Simulation summary

| formula | case | functional | remark | In 3d core-level binding energy shift relative to the In average in the defect-free film [eV] |
|---|---|---|---|---|
| amorphous indium gallium oxide with an atomic In:Ga ratio of 2:1 | In atom (neighbours O at 2.12, 2.12, 2.17, 2.18 and 2.44 Å; H at 1.93 Å; nearest metal Ga at 3.06 Å; 1.93 Å from the defect) at interstitial H (charge -1; as H on metal; nearest metals In at 1.9 Å, In at 1.9 Å, Ga at 2.3 Å, In at 3.2 Å and Ga at 3.3 Å) | HSE06 ΔSCF on r2SCAN geometries | not checked against measurements; a learned potential made the glass; usually not the lowest form at this charge; without the cell's charged background, about 0.2 eV higher per unit of positive charge | -0.03 |
| amorphous In-Ga-Zn oxide (In:Ga:Zn = 3:1:1) | In atom (with a share of the trapped electrons; neighbours O at 2.18, 2.19, 2.29 and 2.58 Å; nearest metal Zn at 2.72 Å; 2.22 Å from the defect) at an O vacancy holding one H (charge -1; as H on metal; the missing O was bonded to 2 In and 2 Zn; nearest metals Zn at 1.9 Å, In at 2.2 Å, In at 2.3 Å, Zn at 2.3 Å and Zn at 3.0 Å) | r2SCAN ΔSCF | not checked against measurements; a learned potential made the glass; it may ionize in a larger cell; metals trap two of the electrons, and in HSE06 such forms are almost never as stable as charge +1; without the cell's charged background, about 0.2 eV higher per unit of positive charge | -0.66 |
| amorphous mixed oxide of indium, gallium and zinc in the atomic proportions 3:2:1 | In atom (neighbours O at 2.05, 2.15, 2.35 and 2.47 Å; H at 1.69 Å; nearest metal Ga at 3.12 Å; 1.69 Å from the defect) at an O vacancy holding one H (charge -1; as H on metal; the missing O was bonded to 2 In and 2 Ga; nearest metals Ga at 1.6 Å, Ga at 1.7 Å, In at 2.5 Å, In at 2.9 Å and In at 3.5 Å) | r2SCAN ΔSCF | not checked against measurements; a learned potential made the glass; metals trap two of the electrons, and in HSE06 such forms are almost never as stable as charge +1; includes a lasting rearrangement of the glass; without the cell's charged background, about 0.2 eV higher per unit of positive charge | -0.09 |
| amorphous InGaZnO4 generated with a cooling rate of 3 K/ps | In atom (with a share of the trapped electrons; neighbours O at 2.07, 2.14, 2.20, 2.28 and 2.43 Å; nearest metal In at 2.85 Å; 1.89 Å from the defect) at an O vacancy with one H 2.9 Å away (charge -1; as H on metal; the missing O was bonded to 3 In; the metals nearest to the vacant site are In at 1.9 Å, In at 1.9 Å, In at 2.0 Å, Zn at 2.9 Å and Ga at 3.5 Å) | LAK ΔSCF on r2SCAN geometries | not checked against measurements; a learned potential made the glass; metals trap two of the electrons, and in HSE06 such forms are almost never as stable as charge +1; includes a lasting rearrangement of the glass; without the cell's charged background, about 0.2 eV higher per unit of positive charge | -0.52 |
| amorphous indium zinc oxide with an atomic In:Zn ratio of 2:1 | In atom (neighbours O at 2.05, 2.22, 2.22, 2.23 and 2.60 Å; H at 1.88 Å; nearest metal In at 3.18 Å; 1.88 Å from the defect) at an O vacancy holding one H (charge +1; as H on metal; the missing O was bonded to 3 In and 1 Zn; nearest metals In at 2.1 Å, In at 2.2 Å, In at 2.5 Å, Zn at 2.7 Å and In at 3.6 Å) | HSE06 ΔSCF on r2SCAN geometries | not checked against measurements; a learned potential made the glass; includes a lasting rearrangement of the glass; without the cell's charged background, about 0.2 eV higher per unit of positive charge | 0.16 |